Simulation summary

ordered MgAl0.5In0.5PO5 in P21, #4
functional: GGA-PBEsol
electron effective mass: 0.54 m_0

Nb-Mo-Co compound NbMoCo6 in P-6m2, #187, Au_Co defect (site 2 of 2), sublattice concentration 1/18
functional: GGA-PBEsol
substitutional energy: 0.95 eV

Nb2VSn in Ama2, (010) surface, 11.0 Å film
functional: GGA-PBE
surface formation energy: 1.98 J/m²

Si4Ge3C in P-43m
functional: AM05
DOS near EF (about ±0.4 eV): 0.099 states/eV per atom

Hg2ZnTeS2 in Imm2, #44
functional: Stillinger-Weber (force field)
volume: 26.0 Å³ per atom

ordered W0.5Mo0.5S2 in R3m, #160, neutral W_Mo defect, 24-atom simulation cell, with respect to the elemental phases
functional: PET-OMat-S+D3(BJ) (machine-learned potential)
E_form: 0.18 eV

η-AuSn4 in Ccce, #68, (001)-oriented surface, 9.8 Å thick film
functional: GGA-PBEsol
surface formation energy: 0.59 J/m²

In2GaB3Al2P8 in Pm, #6
functional: PET-MAD-S 1.6 (machine-learned potential)
formation energy per atom: -0.23 eV per atom